Task: estimate the DFT (r2SCAN) result for Co substituting for Ni in Sr2NiCuSb2 [P-6m2] (1 in 4) (remark: doubtful).
Answer: N(E) within ~0.4 eV of E_F 0.371 states/eV per atom

Q: What does HISS give for In3Se2 (indium selenide) [Fdd2, orthorhombic]?
A: The N(E) within ~0.4 eV of E_F is 0.161 states/eV per atom.

Q: What does mBEEF give for a neutral vanadium-on-zirconium antisite defect in ZrV4W intermetallic [F-43m, cubic] (24-atom cell)?
A: The N(E) within ~0.4 eV of E_F is 1.188 states/eV per atom.

Task: estimate the DFT (PBEsol) result for CuInCr4Se8 (copper indium chromium selenide) [I-4m2, tetragonal].
Answer: N(E) within ~0.4 eV of E_F 0.258 states/eV per atom, electron spin polarization in an energy window around E_F 74.35 % and largest atomic spin magnetic moment 2.888 Bohr magnetons